Computed values

When Zn3Ir in I4/mmm is calculated with DFT-r2SCAN (remark: without LO-TO splitting), the highest Γ-point phonon frequency is 206 cm-1.

We ran DFT-PBEsol on Ir2NiCoAl4 in Cmmm and found that its V/N is 12.5 Å³ per atom.